Simulation summary

| Formula | Symmetry | Case | Functional | Result |
|---|---|---|---|---|
| SiAsCl | Ima2 | - | PBE+D3(BJ) | first-shell Cl bond distance (max.) 2.351 Å |
| cryolite-type ScNa3Cl6 | - | (001) in-plane biaxial strain of -0.8% | PBE | first-shell Cl bond distance (max.) 3.055 Å; (001) out-of-plane strain 0.715 % |
| aluminum chloride (AlCl3) | #12 | (001) in-plane biaxial strain of -2.25% | PBE+D3(BJ) | first-shell Cl bond distance (max.) 2.315 Å; (001) out-of-plane strain 0.590 % |
| MoTaAs2Cl2 | #8 | uniaxially strained by +1.2% along [001] | PBE+D3(BJ) | first-shell Cl bond distance (max.) 2.500 Å; mean ε_trans -0.193 % |
| BiCdS2Cl | #62 | (100) in-plane biaxial strain of -1% | PBEsol | first-shell Cl bond distance (max.) 2.664 Å; (100) out-of-plane strain 1.173 % |
| Li3Na3Cl4I2 | #10 | (100) in-plane biaxial strain of -1.5% | PBEsol | first-shell Cl bond distance (max.) 2.857 Å; (100) out-of-plane strain 1.072 % |
| gold scandium chloride (AuScCl4) | #12 | pressure: 3 GPa | PBE+D3(BJ) | first-shell Cl bond distance (max.) 2.620 Å; dilatation ΔV/V -14.26 % |
| Tl2Cs2Br3Cl3 | #42 | uniaxially strained by +0.8% along [010] | r2SCAN | first-shell Cl bond distance (max.) 2.976 Å; mean ε_trans -0.136 % |
| Hf2Br3Cl3 | Cm | -1% biaxial strain in the (001) plane | PBE+D3(BJ) | first-shell Cl bond distance (max.) 2.549 Å; (001) out-of-plane strain 0.511 % |
| Tl2ClI | #38 | uniaxially strained by -4.5% along [100] | PBEsol | first-shell Cl bond distance (max.) 2.917 Å; mean ε_trans 1.816 % |
| VInP2Cl2 | #6 | (100) in-plane biaxial strain of +0.5% | rev-vdW-DF2 | first-shell Cl bond distance (max.) 2.529 Å; (100) out-of-plane strain -0.724 % |
| BiCdO2Cl | #11 | uniaxially strained by -1% along [001] | PBE+D3(BJ) | first-shell Cl bond distance (max.) 2.534 Å; mean ε_trans 0.402 % |
| HfCl4 | P2/c | +2% uniaxial strain along [100] | PBE+D3(BJ) | first-shell Cl bond distance (max.) 2.645 Å; mean ε_trans -0.575 % |
| hafnium zirconium chloride (HfZrCl8) | #2 | (100) in-plane biaxial strain of -2.4% | PBE+D3(BJ) | first-shell Cl bond distance (max.) 2.669 Å; (100) out-of-plane strain 2.880 % |
| Bi4O4Cl3Br | Amm2 | - | PBE+D3(BJ) | first-shell Cl bond distance (max.) 3.916 Å |
| Os2P2NCl | #7 | uniaxially strained by -1.5% along [010] | LDA | first-shell Cl bond distance (max.) 2.344 Å; mean ε_trans 0.321 % |
| Mg2TlAlCl8 | Cmmm | at 1.5 GPa | PBEsol | first-shell Cl bond distance (max.) 2.490 Å; dilatation ΔV/V -9.649 % |
| CsO3Cl | #31 | (100) in-plane biaxial strain of +3% | PBE | first-shell Cl bond distance (max.) 1.513 Å; (100) out-of-plane strain -2.120 % |
| manganese chloride (MnCl2) | #12 | (001) in-plane biaxial strain of -2.4% | rVV10 | first-shell Cl bond distance (max.) 2.535 Å; (001) out-of-plane strain 1.936 % |
| AgInAsCl | I212121 | - | PBEsol | first-shell Cl bond distance (max.) 2.815 Å |
| β-ReCl4 | - | uniaxially strained by -1% along [001] | PBE+D3(BJ) | first-shell Cl bond distance (max.) 2.465 Å; mean ε_trans 0.259 % |
| CrAlO2Cl2 | Pmm2 | -1.5% uniaxial strain along [010] | rev-vdW-DF2 | first-shell Cl bond distance (max.) 2.314 Å; mean ε_trans 0.360 % |
| HgCs2GeCl6 | #38 | uniaxially strained by +0.75% along [001] | PBEsol | first-shell Cl bond distance (max.) 2.662 Å; mean ε_trans -0.203 % |
| Ag5PS4Cl2 | #38 | - | PBE | first-shell Cl bond distance (max.) 2.676 Å |